Calculated properties

Compound  Symmetry  Method  Volume [Å³/atom]
Rh4Pt5Zn  P4/mmm  r2SCAN  14
Mg2In  Pmmn  r2SCAN  23
RuRh  P-6m2  r2SCAN  14
K2CuBr2Cl2  Fmmm  r2SCAN+rVV10  30
MgTa2Pd9  P4/mmm  r2SCAN  15
ScCr2B6  Immm  r2SCAN  9
Y5BSe4  I4/m  r2SCAN  23
LaPdCuSn2  P4/nmm  r2SCAN  22